Calculated properties

crystal  symmetry  case  method  mean outward NN displacement Δr around the defect [angstrom]  greatest distance moved by any host atom [angstrom]
TiNbRu4Al2  P4/mmm  neutral vacant Nb site, 32-atom cell  r2SCAN meta-GGA  -0.048  0.048
MgZnO2  P3m1  neutral Zn on the Mg site, 36-atom cell  DFT (PBEsol)  0.008  0.024
GaAlN2  C222  neutral Ga on the Al site, under -0.5% of biaxial strain in the (110) plane ({100} on the underlying cubic axes), 32-atom cell  DFT (PBE)  0.056  0.056
NiB  Cmcm  neutral B vacancy, 24-atom cell  DFT (PBE)  -0.014  0.103
stannite-type CuZn2GaS4  -  neutral Ga on the Cu site, 32-atom cell  DFT (PBEsol)  0.127  0.324
BiSbO4  Cmmm  neutral vacant O site (2-fold site), 24-atom cell  r2SCAN meta-GGA  0.162  0.486
K3Cl2Br  P-3m1  neutral Cl-on-Br antisite, 36-atom cell  DFT (PBE)  -0.069  0.078
LiSbSe2  R-3m  neutral vacant Sb site, 28-atom cell  DFT (PBEsol)  0.103  0.149
rhombohedral BiFeO3  -  neutral Bi on the Fe site, 30-atom cell  DFT (PBE)  0.243  0.297
3C-SiC  F-43m  neutral C-on-Si antisite, 54-atom cell  DFT (PBEsol)  -0.205  0.205
Zn2SeTe  Pm  neutral Zn vacancy (site 1 of 6), 24-atom cell  DFT (PBEsol)  -0.153  0.238
HfZrO4  P21/m  neutral Zr on the Hf site, 24-atom cell  DFT (PBEsol)  0.015  0.016
Ge6SeTe5  Cm  neutral Ge vacancy (site 2 of 6), 36-atom cell  r2SCAN meta-GGA  0.014  0.193
Al3InN4  P-43m  neutral vacant N site, 32-atom cell  DFT (PBEsol)  0.001  0.401
WMoSSe3  P3m1  neutral vacant Se site (site 2 of 3), 24-atom cell  r²SCAN+D3(BJ)  -0.075  0.095
HfZrMo4  F-43m  neutral Hf on the Mo site, 24-atom cell  DFT (PBE)  0.049  0.054